Calculated properties

Formula; Space group; Case; Theory; Starting DFT (r2SCAN) gap for G0W0 [eV]
CaCoLa2O6; R-3, rhombohedral; start: r²SCAN; DFT (r²SCAN); 0.74